- La₆FeBr₁₀ (space group P4₁, #76): r2SCAN+rVV10 hole eff. mass (ab plane) 17 m_0, effective mass of holes in the c direction 8.8 m_0